Simulation summary

In2Ga2P3Bi in Cm, no. 8, (0 1 0) slab, 10.2 Å film | MACE-MPA-0 (machine-learned potential) | specific surface energy: 0.40 J m-2
CaAl2PbSi in P3m1, no. 156, (11-20) slab, 4.3 Å film | DFT (LDA) (remark: doubtful: it includes the strain energy of another functional's geometry) | specific surface energy: 0.76 J m-2
ordered Ga0.5Al0.5P in P-4m2, no. 115, (1 0 0) slab, 17.5 Å film | DFT-PBE | specific surface energy: 0.83 J m-2
CdHg2Zn3Se6 in Cm, no. 8, (0 1 0) slab, 19.0 Å film | PBEsol+D3 (remark: doubtful: it includes the strain energy of another functional's geometry) | specific surface energy: 0.45 J m-2
CuInO2 in P3m1, no. 156, (11-20) slab, 5.2 Å film | DFT-PBE | specific surface energy: 0.61 J m-2
zircon-type LuPO4, (1 1 0) slab, 7.2 Å film | DFT-PBEsol | specific surface energy: 1.01 J m-2
Ge3C in P3m1, no. 156, (11-20) slab, 7.2 Å film | PET-OMat-S (machine-learned potential) | specific surface energy: 0.33 J m-2
S in Cmmm, no. 65, (0 0 1) slab, 7.7 Å film | DFT-r2SCAN (remark: doubtful: it includes the strain energy of another functional's geometry) | specific surface energy: 0.08 J m-2
Li3Ag in P63/mmc, no. 194, (0001) slab, 9.3 Å film | WC | specific surface energy: 0.76 J m-2
MgZn2Se3 in Imm2, (010) surface, 6.1 Å film | DFT-PBE (remark: doubtful: it includes the strain energy of another functional's geometry) | specific surface energy: 0.40 J m-2
wurtzite MgO in P63mc, (11-20) surface, 8.3 Å film | MACE-MPA-0+D3(BJ) (machine-learned potential) | specific surface energy: 1.72 J m-2 [experimental value: MgO (phase not stated): surface energy 1.2 J/m² (single crystal, 77 K, approximate mean effective surface energy to initiate cleavage, pre-cracked and tested at -196 C, double-cantilever beam cleavage)]
Rh3Si2 in P-3m1, (0001) surface, 15.1 Å film | WC (remark: doubtful: it includes the strain energy of another functional's geometry) | specific surface energy: 1.93 J m-2